Calculated properties

At the r2SCAN molecular dynamics level, one impact of a neutral 8 eV He atom on bare W(100) (incident along the normal, on a line that passes 0.55 Å from W at the top and 1.49 Å from W 1.5 Å below the top, slab at 0 K, depths below the host's highest atom, negative above it) (remark: one trajectory, not a mean) shows a kinetic energy of the slab (at 0.7 fs) of 0.00 eV, a kinetic energy of the slab (at 4 fs) of 0.00 eV, a kinetic energy of the slab (at 7.3 fs) of 0.00 eV, a kinetic energy of the slab (at 10.7 fs) of 0.00 eV, a kinetic energy of the slab (at 14.4 fs) of 0.14 eV and a kinetic energy of the slab (at 16.5 fs) of 0.37 eV.